Compound, Space group, System, Method, Formation energy per atom [eV/atom], measured
Rh(AsF₆)F₂, P1̄, -, r2SCAN+rVV10, -2.06, -
bismuth copper iron oxide (Bi₂CuFeO₆), R3, -, r2SCAN+U, -1.27, -
yttrium silver sulfide (YAgS₂), Pm, -, r²SCAN, -1.52, -
CaPb3, Pm-3m, -, PBE, -0.33, -
indium aluminum sulfide (InAlS₃), Cc, -, r²SCAN, -0.98, -
InSBr, P2₁/m, -, r2SCAN+rVV10, -0.85, -
cubic Li₂S, -, -, r2SCAN+rVV10, -1.51, formation enthalpy -447 kJ/mol (cubic)
Ba-Pb compound BaPb₃, Pm3̄m, -, PBE, -0.37, "BaPb3 (R-3m): formation enthalpy -42 kcal/mol, or -0.455 eV/atom (298 K)"
U-Au-Cd compound UAu₄Cd₂, I4/mmm, -, r²SCAN, -0.37, -
Zr-Os compound ZrOs₂, Fd3̄m, no spin, r²SCAN, -0.37, -
lanthanum chromium hydride (La₂CrH₆), Fm3̄m, -, r²SCAN, -0.50, -
rubidium potassium niobium nitride (Rb₃KNb₄N₈), P2₁2₁2₁, -, r²SCAN, -1.00, -
yttrium cobalt ruthenium boride (Y₂Co₃Ru₂B₄), Fmmm, -, PBE, -0.48, -
Ca-Mg-Al compound CaMg₂Al₂₀, Cmcm, -, r²SCAN, 0.01, -
Na₃POS₃, Cmc2₁, -, r²SCAN, -1.37, -
neptunium oxide (NpO₃), Pnma, -, r²SCAN, -2.96, -
yttrium bismuth tin telluride (YBiSnTe₄), P2₁/m, -, r2SCAN+rVV10, -0.74, -
CrBrCl, Cm, -, r2SCAN+rVV10, -1.21, -
Ac-Ir-Cu compound AcIr₃Cu₂, P6/mmm, -, PBE, -0.29, -
CsSiN₂H, Immm, -, r2SCAN+rVV10, -0.82, -
BaNb2O3(PO4)2, R32, -, r²SCAN, -2.87, -
calcium actinium platinum germanide (CaAcPtGe), Amm2, -, r²SCAN, -0.95, -
PdAu2TiO6, C2/m, -, rev-vdW-DF2, -1.12, -
Mg2IrH7, Fm-3m, -, r²SCAN, -0.22, -